{"formula": "EuLaI4", "sg": "C2/c", "xc": "r2SCAN+rVV10", "electron mass (along c) [m_e]": 0.39, "electron mass (along b) [m_e]": 7.7, "electron mass (normal to the bc plane) [m_e]": 8.1}
{"formula": "CrB2O6", "sg": "Ibam", "xc": "r2SCAN meta-GGA", "electron mass (along c) [m_e]": 3.0, "electron mass (along a) [m_e]": 6.5, "electron mass (along b) [m_e]": 43}
{"formula": "C20H18CdN8O10", "sg": "P-1", "xc": "r2SCAN+rVV10", "electron mass (along a) [m_e]": 1.5, "electron mass (along b) [m_e]": 3.5}
{"formula": "HoTbCs2S4", "sg": "P-3m1", "xc": "r2SCAN+rVV10", "electron mass (in the ab plane) [m_e]": 0.47, "electron mass (along c) [m_e]": 0.56}
{"formula": "C12H8N2O4S2", "sg": "C2/c", "xc": "r2SCAN+rVV10", "electron mass (at 10° from [101]) [m_e]": 5.2, "electron mass (at 22° from [10−1]) [m_e]": 15}
{"formula": "C2H4N6O2", "sg": "C2/c", "xc": "r2SCAN+rVV10", "electron mass (normal to the ab plane) [m_e]": 8.0, "electron mass (along b) [m_e]": 18, "electron mass (along a) [m_e]": 25}
{"formula": "Cs2SeS", "sg": "P21/c", "xc": "r2SCAN+rVV10", "electron mass (at 3° from a) [m_e]": 1.3, "electron mass (along b) [m_e]": 4.5, "electron mass (at 3° from the normal to the ab plane) [m_e]": 9.4}
{"formula": "AgZn(SeO4)2", "sg": "C2/m", "xc": "r2SCAN meta-GGA", "electron mass (at 12° from the normal to the bc plane) [m_e]": 2.6, "electron mass (along b) [m_e]": 4.8, "electron mass (at 12° from c) [m_e]": 5.8}
{"formula": "Li3US4", "sg": "I4/mmm", "xc": "r2SCAN meta-GGA", "electron mass (in the ab plane) [m_e]": 3.4, "electron mass (along c) [m_e]": 13}
{"formula": "CH3KN2O", "sg": "Pbca", "xc": "r2SCAN+rVV10", "electron mass (along a) [m_e]": 0.65, "electron mass (along c) [m_e]": 0.71, "electron mass (along b) [m_e]": 0.91}
{"formula": "Ba2B10O17", "sg": "P-1", "xc": "r2SCAN meta-GGA", "electron mass (at 22° from [110]) [m_e]": 0.64, "electron mass (at 14° from [10−1]) [m_e]": 0.74, "electron mass (at 19° from [1−11]) [m_e]": 0.92}
{"formula": "C19H24Cl2N2O9", "sg": "P1", "xc": "r2SCAN+rVV10", "electron mass (along a) [m_e]": 2.3}
{"formula": "Al2MoO6", "sg": "P42/mnm", "xc": "r2SCAN meta-GGA", "electron mass (in the ab plane) [m_e]": 2.0, "electron mass (along c) [m_e]": 0.62}
{"formula": "lanthanum borate (LaBO3)", "sg": "Cmcm", "xc": "r2SCAN meta-GGA", "electron mass (along c) [m_e]": 2.2, "electron mass (along a) [m_e]": 6.5, "electron mass (along b) [m_e]": 10}
{"formula": "C7H18N2O6", "sg": "P21", "xc": "r2SCAN+rVV10", "electron mass (at 4° from c) [m_e]": 27, "electron mass (along b) [m_e]": 45}
{"formula": "Ag5Cl2F3", "sg": "C2/m", "xc": "r2SCAN meta-GGA", "electron mass (at 7° from the normal to the bc plane) [m_e]": 0.33, "electron mass (along b) [m_e]": 0.34, "electron mass (at 7° from c) [m_e]": 0.38}
{"formula": "ZnSr2Br6", "sg": "P21/c", "xc": "r2SCAN+rVV10", "electron mass (at 4° from c) [m_e]": 0.54, "electron mass (along b) [m_e]": 0.56, "electron mass (at 4° from the normal to the bc plane) [m_e]": 0.74}
{"formula": "C26H24N2O10S2Zn", "sg": "P-1", "xc": "r2SCAN+rVV10", "electron mass (along [1−10]) [m_e]": 6.9, "electron mass (at 14° from c) [m_e]": 42}
{"formula": "Sn3Ag2Se4", "sg": "C2/m", "xc": "r2SCAN+rVV10", "electron mass (at 6° from c) [m_e]": 0.75, "electron mass (across that direction) [m_e]": 0.17}
{"formula": "C14H20N4S", "sg": "P21", "xc": "r2SCAN+rVV10", "electron mass (along b) [m_e]": 3.9, "electron mass (along a) [m_e]": 19}
{"formula": "CuMgH3", "sg": "Ama2", "xc": "r2SCAN meta-GGA", "electron mass (along b) [m_e]": 0.23, "electron mass (along c) [m_e]": 0.46, "electron mass (along a) [m_e]": 1.2}
{"formula": "Hg2PbS2I2", "sg": "P4/mbm", "xc": "r2SCAN+rVV10", "electron mass (in the ab plane) [m_e]": 0.28, "electron mass (along c) [m_e]": 0.43}
{"formula": "V2InYO8", "sg": "I-4m2", "xc": "r2SCAN meta-GGA", "electron mass (in the ab plane) [m_e]": 2.9, "electron mass (along c) [m_e]": 1.4}
{"formula": "Rh3Tl2RbF12", "sg": "R-3m", "xc": "r2SCAN meta-GGA", "electron mass (in the ab plane) [m_e]": 2.7, "electron mass (along c) [m_e]": 27}